| Crystal | Space group | Method | Hole polaron coupling constant α | Electron Fröhlich coupling constant |
|---|---|---|---|---|
| GaAl7O12 | R-3 | r2SCAN | 6.4 | 1.7 |
| α-GeSe | Pnma | r2SCAN | 0.67 | 0.40 |
| TiHfO4 | P-1 | r2SCAN | 2.8 | 4.8 |
| CdCu2GeSe3S | Cm | r2SCAN | 0.38 | 0.12 |
| ilmenite-type CuVO3 | R-3 | r2SCAN | 0.86 | 0.63 |
| Al3GaN4 | Cm | r2SCAN | 1.6 | 0.64 |
| Tm2MgSe4 | Fd-3m | r2SCAN | 1.9 | 1.3 |
| ZnSnAsP | I212121 | r2SCAN | 0.17 | 0.064 |
| delafossite CuPrO2 | - | r2SCAN | 3.3 | 1.9 |
| α-GeS | - | r2SCAN | 0.80 | 0.50 |
| 2H-GaCuO2 | P63/mmc | r2SCAN | 2.4 | 0.75 |
| Ag2SiS3 | P21/c | r2SCAN | 3.2 | 1.2 |
| Mo2TeS3 | P3m1 | r2SCAN | 0.072 | 0.060 |
| Zr3HfO8 | I-42m | r2SCAN | 3.9 | 2.6 |
| arsenopyrite-type RuSbS | - | r2SCAN | 0.30 | 0.46 |
| trigonal Te | - | r2SCAN | 0.096 | 0.064 |
| MoLa6O12 | R-3 | r2SCAN | 6.9 | 10 |
| α-Ga4GeO8 | C2/m | r2SCAN | 5.6 | 1.3 |
| MoZn3N4 | Pmn21 | r2SCAN | 1.3 | 1.3 |
| ErNaS2 | R-3m | r2SCAN | 2.3 | 1.9 |
| TiZrBa2O6 | Fm-3m | r2SCAN | 3.3 | 2.3 |
| Al6Ge5 | R-3c | r2SCAN | 0.20 | 0.12 |
| Cd2SiAs4 | Pnma | r2SCAN | 0.38 | 0.32 |
| TiZr3Ba4O12 | I4mm | r2SCAN | 4.4 | 2.9 |